r2SCAN+rVV10 predicts that the (001) surface of NbV3O10 in P-4m2 has an electron affinity at the semilocal level of 6.19 eV and an ionisation potential from a semi-local functional of 7.70 eV.
r2SCAN+rVV10 gives La3InO6 in Ia-3, No. 206 a crystallographic density Dx of 6.17 g/cm^3, an energy relative to competing phases of 124 meV/atom and an E_coh of 6.42 eV atom⁻¹.
DFT (r2SCAN) gives CuHgInTe3 in Cm, No. 8 a magnetization M of 0.00 Bohr magnetons per atom.
DFT (r2SCAN) predicts that LiNi2S2 in P-3m1 has a modulus of rigidity of 28 GPa and a Young's modulus of 74 GPa.
DFT (r2SCAN) predicts that monoclinic UFeGe has a crystallographic density Dx of 11.28 g/cm^3, an energy relative to competing phases of -38 meV/atom, an E_coh of 4.98 eV atom⁻¹ and a total density of states (TDOS) at EF of 0.57 per eV per atom.
DFT (r2SCAN) gives KSr2BiF8 in I4/mmm a magnetization M of 0.00 Bohr magnetons per atom.
DFT (r2SCAN) predicts that Ba3CdTa2O9 in P-3m1 has a bulk modulus B0 of 146 GPa.
r2SCAN+rVV10 gives the (010) surface of Tb(SeO3)Br in Pnma (remark: 4f levels left out) an electron affinity at the semilocal level of 2.88 eV and an ionisation potential from a semi-local functional of 7.47 eV.
DFT (r2SCAN) predicts that InNb6Te8 in P-6, No. 174 has a crystallographic density Dx of 7.56 g/cm^3, an energy relative to competing phases of 23 meV/atom, an E_coh of 4.45 eV atom⁻¹ and a total density of states (TDOS) at EF of 0.34 per eV per atom.
r2SCAN+rVV10 gives Ca2Cu2Zn15 in R-3m, No. 166 a cell volume per atom of 15.3 A^3/atom.
r2SCAN+rVV10 predicts that ZnPbBiAs in R3m, No. 160 has a cell volume per atom of 31.0 A^3/atom.
band alignment (HSE06, as a correction to r2SCAN+rVV10) predicts that the CdGaSbTe (11-20) surface in R3m, No. 160 has a HER driving force of conduction-band electrons at pH 7 from HSE06 of -0.18 eV, a VBM offset below the O₂/H₂O redox level at pH 7 (HSE06) of -0.18 eV and a minimum HSE06 band-edge margin of the lowest-energy surface for straddling the water redox potentials at neutral pH of -0.18 eV.